## Ga3AsPSb (space group P1)
PBEsol+D3 results
enthalpy of mixing ΔH_mix from the Imm2 end members Ga3As2Sb and Ga3P2Sb: 1.605 meV/atom